monoclinic hafnium oxide, nitrogen–nitrogen complex (N_O–N_O), charge +4, at a 3-fold site of O, C1 symmetry, atom: one of the defect's two N, with 1 N and 3 Hf as neighbours by r2SCAN meta-GGA -> on-site IFC along the stiffest principal axis (rest of the lattice fixed) 130.8 eV/Å², self-force constant along the middle principal axis with the rest of the lattice frozen 6.39 eV/Å², on-site IFC (softest axis, other atoms fixed) 3.29 eV/Å²
diamond cubic Si [Fd-3m], B on Si's site next to Sn on Si's site, charge -1, C3v symmetry, atom: the defect's B, with 3 Si and 1 Sn as neighbours by r2SCAN meta-GGA -> on-site IFC along the stiffest principal axis (rest of the lattice fixed) 14.3 eV/Å², self-force constant along the middle principal axis with the rest of the lattice frozen 14.3 eV/Å², on-site IFC (softest axis, other atoms fixed) 11.6 eV/Å²
alpha-alumina [R-3c, #167], gallium–hydrogen complex (Ga_Al–H_i), charge -1, C3 symmetry, atom: the defect's H, with 1 Ga and 1 Al as neighbours by r2SCAN meta-GGA -> on-site IFC along the stiffest principal axis (rest of the lattice fixed) 17.5 eV/Å², self-force constant along the middle principal axis with the rest of the lattice frozen 6.06 eV/Å², on-site IFC (softest axis, other atoms fixed) 6.04 eV/Å², decrease in harmonic zero-point energy on replacing hydrogen with deuterium 85 meV
β-silicon nitride, carbon–oxygen complex (C_Si–O_N), charge -1, C1 symmetry, atom: the defect's O, with 2 Si as neighbours by r2SCAN meta-GGA -> on-site IFC along the stiffest principal axis (rest of the lattice fixed) 50.2 eV/Å², self-force constant along the middle principal axis with the rest of the lattice frozen 14.8 eV/Å², on-site IFC (softest axis, other atoms fixed) 5.99 eV/Å²
α-quartz SiO2 [P3221], B on Si's site next to interstitial Li, charge 0, C1 but nearly C2 symmetry, atom: the defect's B, with 4 O and 1 Li as neighbours by r2SCAN meta-GGA -> on-site IFC along the stiffest principal axis (rest of the lattice fixed) 34.1 eV/Å², self-force constant along the middle principal axis with the rest of the lattice frozen 28.0 eV/Å², on-site IFC (softest axis, other atoms fixed) 21.6 eV/Å²
4H-silicon carbide, titanium–hydrogen complex (Ti_Si–H_i), 4H polytype, charge -1, Cs symmetry, atom: the defect's H, with 1 Ti and 3 Si as neighbours by r2SCAN meta-GGA -> on-site IFC along the stiffest principal axis (rest of the lattice fixed) 10.8 eV/Å², self-force constant along the middle principal axis with the rest of the lattice frozen 6.01 eV/Å², on-site IFC (softest axis, other atoms fixed) 5.49 eV/Å², decrease in harmonic zero-point energy on replacing hydrogen with deuterium 75 meV